Simulation summary

1. FeB(001) (Pnma), 4.0 Å thick film: DFT-PBE net spin moment 0.99 μ_B/atom
2. FeCo2 (I4/mmm), (001) surface, 5.3 Å film: DFT-PBEsol net spin moment 2.07 μ_B/atom
3. α-Fe: WC net spin moment 2.07 μ_B/atom; vs measured: saturation moment per atom 2.219 μB (bcc)
4. CoCu (P4/mmm): DFT-PBE net spin moment 0.85 μ_B/atom
5. FeCo3 (P-6m2): DFT (r2SCAN) net spin moment 1.96 μ_B/atom
6. HfVO$_4$(010) (Cmmm), 13.2 Å thick film: r2SCAN+D3(BJ) net spin moment 0.17 μ_B/atom
7. L10 NiFe(110), 5.2 Å thick film: DFT-PBEsol net spin moment 1.71 μ_B/atom
8. RhCo(11-20) (P-6m2), 3.9 Å thick film: DFT-PBEsol net spin moment 1.37 μ_B/atom
9. VNiP(110) (F-43m), 3.8 Å thick film: DFT-PBE net spin moment 0.67 μ_B/atom
10. rutile VO2 (P42/mnm), (001) surface, 4.3 Å film: DFT (r2SCAN) net spin moment 0.11 μ_B/atom
11. MnFeNi2 (I-4m2), (100) surface, 5.3 Å film: DFT-PBE net spin moment 1.98 μ_B/atom
12. CoNiF$_4$(010) (Cmmm), 6.7 Å thick film: DFT-PBE net spin moment 0.83 μ_B/atom
13. VSn3O8 (Immm): DFT (LDA) net spin moment 0.08 μ_B/atom
14. FeIrAl$_2$ (Fm-3m): DFT-PBEsol net spin moment 0.05 μ_B/atom
15. CaEu(11-20) (P-6m2), 5.8 Å thick film: DFT-PBE net spin moment 3.87 μ_B/atom
16. VCl$_3$ (R-3): PBE+D3(BJ) net spin moment 0.50 μ_B/atom
17. RbFe$_2$As$_2$(101) (I4/mmm), 10.7 Å thick film: DFT (LDA) (remark: doubtful) net spin moment 0.43 μ_B/atom
18. NiCu(11-20) (P-6m2), 4.9 Å thick film: DFT-PBEsol net spin moment 0.17 μ_B/atom
19. CoCu$_3$(110) (Pmmm), 4.1 Å thick film: BLYP net spin moment 0.42 μ_B/atom
20. TaTi$_2$NbO$_8$ (Pmmm): hybrid DFT (HSE06) net spin moment 0.17 μ_B/atom
21. LiMnS$_2$(11-20) (R-3m), 7.0 Å thick film: DFT-PBE (remark: not the ground state) net spin moment 1.00 μ_B/atom
22. RhCoPt$_2$(010) (C2/m), 6.7 Å thick film: DFT-PBEsol net spin moment 0.80 μ_B/atom
23. CrTaO4 (Cmmm), (100) surface, 6.5 Å film: vdW-DF-C09 net spin moment 0.45 μ_B/atom
24. FeNiCr$_2$O$_8$, two-dimensional crystal: DFT-PBEsol net spin moment 0.50 μ_B/atom